1. monoclinic HfO2 (P21/c), Te on O's site, on the O site with 4 Hf neighbours at a mean 2.20 Å, net spin 1 μB at charge +5 and 0 μB at charge +4, in a metastable form at charge +4: HISS (remark: it has rearranged away from the named sites; one charge is never the lowest (negative U); an unsure charge correction; such values missed their lab check) vertical emission energy if radiative (electron capture at charge +5) 3.97 eV, vertical photoionization energy (electron release from charge +4) 5.97 eV